{"formula": "TlScO2", "sg": "R-3m, rhombohedral", "xc": "r2SCAN meta-GGA", "energy of formation [eV per atom]": -2.55}
{"formula": "(111) surface of diamond strained by +3% and fully terminated with equal numbers of chlorine, fluorine and hydrogen atoms", "xc": "VASP (PBE)", "grafting energy [eV per site]": 0.871, "ionisation potential [eV]": 6.17, "electron affinity [eV]": 2.22}
{"formula": "Ca2SmIr2", "sg": "C2/m, monoclinic", "xc": "r2SCAN meta-GGA", "energy of formation [eV per atom]": -0.49}
{"formula": "lead bromide iodide (PbIBr)", "sg": "Pnma, orthorhombic", "xc": "r2SCAN+rVV10", "energy of formation [eV per atom]": -0.90}